DFT (PBE) predicts that zincblende Sn0.5Ge0.5 (ε_biax = -1.6% in the (001) plane) has a density of states within about 0.2 eV of the Fermi level of 0.051 states/eV per atom, an energy relative to the unstrained cell of 3.851 meV/atom and a mean in-plane stress, positive in tension of -1.311 GPa.